Calculated properties

crystal	symmetry	theory	atomic volume [Å3/atom]
Ta4ZrVN6	P-6, no. 174	DFT (LDA)	11